DFT results

Calculations on the (010) surface of Zr2Ti3N5 (space group Immm) (6.6 Å film) with HSE06 yield a calculated electronic band gap of 0.00 eV.
Calculations on the N2 S2 Sr5(010) surface (space group C2/m) (9.7 Å thick) with r2SCAN yield a calculated electronic band gap of 1.01 eV.